| crystal | space group | system | method | remark | result |
|---|---|---|---|---|---|
| TiSSe | - | ultrathin sheet, cell parameters taken from HfSSe | HSE06 | doubtful | ionization energy 6.1 eV |
| KCuMoN2 | P-4m2 | -1.5% uniaxial strain along [100], other dimensions held | PBE | - | density of states within about 0.2 eV of the Fermi level 0.561 states/eV per atom; energy relative to the unstrained cell 2.628 meV/atom; uniaxial stress, positive in tension -2.640 GPa |